Calculated properties

* Nb-Cr-In compound Nb3Cr2In in Fd-3m, #227: r²SCAN maximum local moment m_max 2.09 μB, net magnetization 0.25 T, magnitude of the spin polarisation of the Fermi-level density of states 12 %, ferromagnetic stabilization energy relative to the lowest competing magnetic order 5 meV per magnetic atom
* La4NiMn3O12 in P-1: r2SCAN+U mass density 6.77 g/cm^3, decomposition energy (negative if stable) 0 meV per atom
* manganese titanium nitride (MnTiN) in P4/nmm, #129: r²SCAN elastic shear modulus 103 GPa, Young modulus 250 GPa
* Ta-Os-Au compound Ta20Os7Au3 in Amm2, #38, (010) face: r²SCAN γ_surf 2.92 J m-2
* barium molybdenum technetium oxide (Ba4Mo2TcO12) in P6_3mc, #186: r2SCAN+U elastic shear modulus 55 GPa, Young modulus 140 GPa
* ZnGeAsP in I212121: r2SCAN+rVV10 K_0 79 GPa
* barium lanthanum antimonide (Ba3La2Sb4) in P2_1/c, #14: r2SCAN+rVV10 E_form -1.40 eV per atom
* lutetium ruthenium oxide (Lu2RuO6) in I4/mmm, #139: r²SCAN (remark: the magnetic order is undecided) maximum local moment m_max 0.54 μB, net magnetization 0.00 T, magnitude of the spin polarisation of the Fermi-level density of states 0.00 %, ferromagnetic stabilization energy relative to the lowest competing magnetic order -2 meV per magnetic atom
* As2 Ba4 Te1 in P-4, #81: AMSET (on r2SCAN's bands) electron mobility in the cell 19.0 cm² V⁻¹ s⁻¹, hole mobility in the cell 14.3 cm² V⁻¹ s⁻¹
* Br6 Cr1 Cs1 Ge1 Tl1 in I4/m, #87: HSE06 calculated energy gap 0.90 eV
* barium neodymium silver telluride (BaNdAgTe3) in Cmcm, #63, (011) face: r2SCAN+rVV10 γ_surf 0.50 J m-2
* CrF3 in Pnma: r2SCAN+U E_form -3.01 eV per atom [observed: CrF3 (hexagonal, R-3c): formation enthalpy -1159 kJ/mol (298 K)]